* monoclinic HfO2 (space group P21/c), Zr on Hf's site next to interstitial O, charge -1, spin 1/2, about C1 symmetry, nucleus: Hf with 7 O at 2.05 to 2.24 Å, 3.18 Å from the atom with the most spin: PBEsol on HSE06 geometries (remark: this charge is never the stable one; the isotropic part lacks core polarization) isotropic ¹⁷⁷Hf hyperfine coupling a -9.63 MHz, axial ¹⁷⁷Hf hyperfine coupling b (A∥ = a + 2b) -0.32 MHz
* HfZrO4 (space group Pc), C on O's site next to Sc on Hf's site, polar orthorhombic phase, Hf and Zr in alternate (001) planes, charge 0, spin 1/2, on the O site with 2 Hf and 1 Zr at a mean 2.11 Å, about C1 symmetry, nucleus: Hf with 6 O at 2.09 to 2.39 Å and 1 C at 2.23 Å, 2.23 Å from the atom with the most spin: PBEsol on HSE06 geometries (remark: this charge is never the stable one; the isotropic part lacks core polarization) isotropic ¹⁷⁷Hf hyperfine coupling a 194 MHz, axial ¹⁷⁷Hf hyperfine coupling b (A∥ = a + 2b) 16.4 MHz